According to DFT-LDA, Li$_\text{Hg}$ (next to 2 Se and 2 Te) in CdHgSeTe in P2, #3 (site fraction 1/6) has a theoretical largest eigenvalue gap in the neighborhood of the Fermi level of 0.222 eV and a theoretical ε(lowest unoccupied) − ε(highest occupied) of 0.000 eV.